DFT results

Q: What does RPBE give for diffusion of the pair of substitutional W and a vacancy on Al sites along the (112)[1-10] symmetric tilt grain boundary in θ-CuAl2 (remark: not checked against measurements; the defect's lowest form includes an antisite, and might come apart)?
A: The defect formation energy at the boundary minus that of the same defect in bulk CuAl$_{2}$ is -1.27 eV.